First-principles data

| crystal | case | functional | remark | result | experimental value |
|---|---|---|---|---|---|
| adsorbed layer of F atoms on Si/Ti-terminated Ti5Si3(0001) | surface cell area 1.44 nm² | optB88-vdW//rev-vdW-DF2 | not checked against measurements; the surface itself rearranges; lies above a mixture of thinner and denser layers in rev-vdW-DF2; its magnetic state may differ from rev-vdW-DF2's; the program warned about an electronic state | adsorbate formation energy averaged over the layer, 12.5 nm⁻², with the chemical potential set by F2(g) -4.08 eV | - |
| amorphous InGaO_x (In/Ga = 1/2) | Ga atom (bonded to 5 O at 1.89 to 1.99 Å), quenched structure 1, no defects | HSE06 on r²SCAN geometries | such values missed their lab check; a learned potential made the glass | ⁷¹Ga quadrupole coupling C_Q (eQV_zz/h) 20.6 MHz | - |
| Si (Fd-3m) with B on 0.463% of the Si sites (2.3×10²⁰ cm⁻³) | periodic array of neutral dopants, at the undoped r2SCAN lattice, no spin-orbit coupling | TASK on r²SCAN geometries | the same calculation in HSE06 missed its lab check | calculated change in the gap between the host-like VBM and CBM on doping -0.011 eV | - |
| zinc-blende SiGe | atomically ordered alloy | DFT (r2SCAN) | - | top of the phonon bands (216-site supercell) 416 cm-1 | - |
| SiBr3I adsorbed on Mo/Si-terminated tetragonal MoSi2(110) | - | detailed balance with unit sticking on RPBE//rev-vdW-DF2 | the same calculation in rev-vdW-DF2 missed its lab check on binding energies | log10 k_des (s⁻¹) at 200 °C 5.6; log10 k_des (s⁻¹) at 300 °C 7.5; log10 k_des (s⁻¹) at 400 °C 8.8 | - |
| amorphous HfO2 with 6.7 OH/nm² | reaction O-H* + MoCl5 → O-MoCl4* + HCl at a full inhibitor layer of bis(dimethylamino)dimethylsilane (bound by SiMe2(NMe2)2 + H* → SiC4H12N* + C2H7N; 1.7 per nm²), 1.19 nm² supercell | r²SCAN+rVV10 | not checked against measurements; from a constrained structure, not a true saddle; one patch of a glass that a learned potential made | ΔE_TS (vs. separated reactants) -0.55 eV; E_a from the adsorbed state 0.24 eV; TS energy on the inhibited surface relative to that on the uninhibited surface, each at its best site 1.40 eV | - |
| otherwise clean (10-10) surface of β-Si3N4 at an adsorbed HCl coverage of 6.8 nm⁻² | reaction HCl(g) → HCl(surface, split or whole), 1.32 nm² surface cell | RPA@PBEsol//r²SCAN+rVV10 | not checked against measurements; a rebuilt layer, which a real surface needn't reach | cumulative average reaction energy up to this coverage, starting from zero -2.62 eV | - |
| unsupported w-GaN(0001) film (P6_3mc, 3 cation layers) | 2×2 supercell, 3 OH⁻ adsorbed on the positive surface and as many H⁺ on the negative surface per 35 Å² cell | LDA on r²SCAN+rVV10 geometries | not checked against measurements | surface energy per unit area (mean of both faces, relative to the crystal and free H2O at 0 K) 0.1 J m-2; E − E(bulk P63mc wurtzite + free H2O) at 0 K 43.6 meV per cation | - |
| amorphous SiO2 with 4.1 OH/nm² | reaction O-[C5H13O2Si]* + Hf(NMe2)4 → O-Hf(NMe2)3* + [C5H13O2Si]NMe2 (Hf(NMe2)4 = tetrakis(dimethylamido)hafnium) at a full inhibitor layer of trimethoxy(propyl)silane (bound by Si(nPr)(OMe)3 + H* → SiC5H13O2* + CH4O; 2.8 per nm²), less one molecule per cell,, 1.45 nm² supercell | HSE06-D3(BJ)//r²SCAN+rVV10 | not checked against measurements; one patch of a glass that a learned potential made; the slab has a lower form | adsorbed-product state energy with respect to the isolated reactants 0.02 eV; ΔE, separated reactants → separated products -0.54 eV | - |
| amorphous oxide with a metal composition of In:Ga:Zn = 4:2:3 | In atom (bonded to 5 O; 3.74 Å from the defect) at interstitial H (charge -1; as a hydroxyl; nearest metals Zn at 2.5 Å, In at 2.5 Å, In at 2.5 Å, In at 2.7 Å and Zn at 2.9 Å) | LAK on r²SCAN geometries | such values missed their lab check, which had only other elements; a learned potential made the glass; it may ionize in a larger cell; metals trap two of the electrons, and in HSE06 such forms are almost never as stable as charge +1 | ¹¹⁵In NQCC (C_Q) 224 MHz | - |
| 4H-SiC(0001):H (one H on every first-layer Si) | Mo atom (in ClMoO2; bonded to 2 O and Cl, and to Si of the surface) of the adsorbed product of the step Si-H* + MoO2Cl2 → Si-MoO2Cl* + HCl, adsorbed at a surface density of 1.02 × 10¹⁴ per cm² | PBEsol ΔSCF on r²SCAN+rVV10 geometries | its lab check passed, but had no case like this; its calibration, in a metal, may not carry over; the product may have lower forms; less sure, as electrons probably drifted into a level that the hole pulls down; less sure for a transition metal in a compound | E_B(Mo 3d5/2) (adsorbate-free surface E_vac = 0, calibrated to one experimental line) 236.22 eV | - |
| reaction WCl2(NH2)(g) → WCl(NH2)(g) + Cl(g) | - | ωB97M-V//ωB97X-D3(BJ) | not checked against measurements; a ground state's spin is unsure | ΔE_diss(0 K) 4.65 eV | - |
| NiCl2(10-14) with one added NiCl2 unit | reaction Ni(py)* + pyridine(g) → Ni(py)2* (py = pyridine) at the added Ni atom (originally bonded to 4 Cl), 1.44 nm² surface cell | RPBE//r²SCAN+rVV10 | not checked against measurements | reaction energy of ligand uptake -0.17 eV | - |
| amorphous InGaZnO4 of low density (4.75 g/cm³) | O atom (bonded to 1 In and 2 Zn; 2.81 Å from the defect) at an O vacancy (charge +2; the missing O was bonded to 3 In; nearest metals In at 2.4 Å, In at 2.6 Å, In at 2.9 Å, Zn at 3.1 Å and In at 4.0 Å) | LAK on r²SCAN geometries | such values missed their lab check; a learned potential made the glass | electric quadrupole coupling constant C_Q of the O-17 nucleus 6.21 MHz | - |
| random zinc-blende GaAs0.25Sb0.75 alloy | - | DFT (r2SCAN) | - | mean Bader charge on gallium atoms 0.47 e; mean Bader charge on arsenic atoms -0.73 e; mean Bader charge on antimony atoms -0.39 e | - |
| periclase (MgO) | lithium-for-magnesium substitution, global-minimum configuration found for each charge state | HSEsol | not checked against measurements | (0/1-) CTL above the VBM 0.33 eV; pressure coefficient of the (0/-1) transition level relative to the valence band maximum 1 meV/GPa; pressure coefficient of the (0/-1) transition level relative to the conduction band, as depth below the CBM 63 meV/GPa | MgO (Fm-3m): defect level above the valence band 0.6 eV (for Li, acceptor on Mg site, hole release energy) |
| Al(N(CH3)2)F2 adsorbed on Al/Co-terminated CoAl(110) | - | detailed balance with unit sticking on RPBE//rev-vdW-DF2 | the same calculation in rev-vdW-DF2 missed its lab check on binding energies | log10 k_des (s⁻¹) at 200 °C 7.2; log10 k_des (s⁻¹) at 300 °C 9.1; log10 k_des (s⁻¹) at 400 °C 10.4 | - |
| isolated neutral K–Ni atom pair | lowest electronic state found, classical scattering, repulsive part of the potential, vs. center-of-mass energy | scalar-relativistic r²SCAN | not checked against measurements | MTCS at 100 eV 3.02 Å²; MTCS at 300 eV 1.82 Å²; MTCS at 1000 eV 0.987 Å²; MTCS at 3000 eV 0.480 Å² | - |
| HF-assisted hydrolysis of the Si–O bond in the SiO2 cluster model Si(OSiH3)(OH)2-OSiH3 in aqueous solution | microsolvated by 3 extra waters, 1 mol/L etchant, associative route | PBE0-D3(BJ)/SMD//B3LYP-D4 | this method missed its lab check; in ωB97M-V/SMD it lies below a neighboring minimum, so is no barrier from that side | free energy of the third transition state (Si-O bond breaking) with respect to the isolated reactants at 25 °C 88.5 kJ mol⁻¹ | - |
| interstitial C at the Σ3 (112)[1-10] symmetric tilt grain boundary in L12 Al3Sc | one solute atom per 1.64 nm² | RPBE | not checked against measurements; the cut leaves faces that lie above the crystal's plain ones | solute-induced change in the work of separation per solute atom in the Rice-Wang model, lowest-energy site on either fracture surface (negative = embrittling) -0.26 eV | - |
| hexagonal CdS | yttrium-for-cadmium substitution | DD-RSH-CAM | this method missed its lab check | upper limit of the stable charge-state range 1 e; lowest value of q among the stable charge states 0.00 e | - |
| Ge-I | oxygen substitutional, charge state -1, 1 unpaired electron, off-center O, resembling a vacancy-interstitial pair, phonon-carrier scattering neglected, defect concentration 1×10²⁰ cm⁻³, 300 K, RTA | HSE06 (partly with r²SCAN force constants) + T-matrix and Boltzmann transport | the same calculation in r2SCAN missed its lab check on dopants that give free carriers; leaves out scattering by the defect's spin or reorientation; from a small supercell, whose images affect the defect strongly; rough, as an atom is too loosely held to be harmonic | phonon frequency at 50% thermal conductivity accumulation 0.85 THz; mean free path below which phonons carry 50% of the heat 980 nm | - |
| Au self-diffusion in the Σ5 (310)[001] symmetric tilt GB of fcc Au | - | RPBE | the same calculation in r2SCAN missed its lab check; may depend on the cell's width | vacancy migration barrier along [1-30] (Au vacancy) 0.32 eV | - |
| ZrO2:Sc (Pca2₁, 6.25% cation-site substitution, 1.56% of O sites vacant for charge balance) | biaxially strained (+2%) (111) film, one Zr30Sc2O63 special quasi-random supercell, monodomain state, direction 1 the long axis and direction 3 the polar axis, with P measured from fluorite | DFT (LDA) | not checked against measurements | C44 71 GPa; C55 64 GPa; C66 98 GPa | - |